SrIn2P2 in #194 was studied in derived from HSE06 and from an estimate of the branch point (r2SCAN+rVV10), where its shifted height of the branch point above the conduction-band bottom equals -1.196 eV. ordered Mg0.2Zn0.8Se in #82 was studied in derived from HSE06 and from an estimate of the branch point (r2SCAN), where its shifted height of the branch point above the conduction-band bottom equals -0.946 eV. Within derived from HSE06 and from an estimate of the branch point (r2SCAN+rVV10), BaGeS3 in #14 is found to have a shifted height of the branch point above the conduction-band bottom of -1.584 eV.